DFT results

PET-OMAD-S (machine-learned potential) gives TaSn2 [P6222] a B0 of 128 GPa.